thermal ALD of NiSi on Ni/Si-terminated NiSi(111) from Ni(tmeda)Cl2, then Si2H6, doses: 10 Pa for 2 s then 100 Pa for 10 s, with 5 s purges, tmeda: tetramethylethylenediamine by a mean-field microkinetic model on r2SCAN+rVV10//rev-vdW-DF2 (worse than guessing on published processes) (remark: this model missed its lab check; growth from the precursor alone may be false; the model has no sink for the precursor's carbon, so any that stays limits growth; some by-products' volatility is assumed; the precursor may be bound too weakly, as this method favours another spin; self-limited growth, off the film's composition; the amount may depend on the film's assumed reach) -> net Ni growth per cycle (200 °C) 3.3 atoms/nm², net Si growth per cycle (200 °C) 6.6 atoms/nm², net Ni growth per cycle (300 °C) 17 atoms/nm², net Si growth per cycle (300 °C) 35 atoms/nm², net Ni growth per cycle (400 °C) 18 atoms/nm², net Si growth per cycle (400 °C) 36 atoms/nm²
columnar-ordered Y-substituted wurtzite AlN (Y on 8.33% of cation sites, filled columns parallel to the c axis), zero stress, Al44Y4N48 supercell, homogeneous polarization switching via the layered hexagonal phase by DFT (r2SCAN) (remark: not checked against measurements) -> switching barrier 295.9 meV per formula unit, energy of the reversed state relative to the start, with the dopants left in place 0.0 meV per formula unit
ordered Hf0.5Zr0.5O2 [No. 7], Zr monovacancy (VZr), polar orthorhombic phase, alternating Hf/Zr (001) layers, charge state -4 by DFT (r2SCAN) -> Bader charge of O (one atom 2.2 Å from the defect's centre) -1.21 e, Bader charge of O (mean over 2 atoms 2.3 Å from the defect's centre) -1.25 e, Bader charge of O (mean over 2 atoms 2.4 Å from the defect's centre) -1.29 e, Bader charge of O (mean over 2 atoms 2.5 Å from the defect's centre) -1.25 e, Bader charge of O (one atom 3.3 Å from the defect's centre) -1.32 e, Bader charge of Hf (mean over 2 atoms 3.3 Å from the defect's centre) 2.65 e
gas-phase dissociative ionization e⁻ + HfCl3(OMe) → HfCl3⁺ + OCH3 + 2 e⁻ by B2GP-PLYP-D3(BJ)//ωB97X-D3(BJ) (remark: not checked against measurements) -> thermochemical threshold energy at 0 K 13.23 eV
gas-phase dipolar dissociation e⁻ + NiI → Ni⁺ + I⁻ + e⁻ by PBE0-D3(BJ)//ωB97X-D3(BJ) (remark: not checked against measurements) -> thermochemical threshold energy at 0 K 7.71 eV
zinc blende AlN with Ga on 16.7% of the cation sites, stress-free, one quasi-random Al40Ga8N48 cell by DFT (LDA) (remark: not checked against measurements) -> energy relative to the wurtzite phase 35.2 meV per formula unit
Ag_6 cluster on 1L-MoS2, before reaction with the surface by r2SCAN+rVV10 (remark: this method missed its lab check; the flat form isn't level) -> energy of the heaped or upright form less the flat-lying form -0.32 eV
amorphous InGaZnO_x (In/Ga/Zn molar ratio 2/2/1), Ga atom (neighbours O at 1.88, 1.88, 1.95, 1.99 and 2.02 Å; nearest metal Ga at 3.03 Å), non-defective cell, melt-quench realization 7 by LAK ΔSCF on r2SCAN geometries (remark: not checked against measurements; a learned potential made the glass) -> core-level Ga 2p binding-energy shift (relative to its element's mean in the defect-free film) -0.18 eV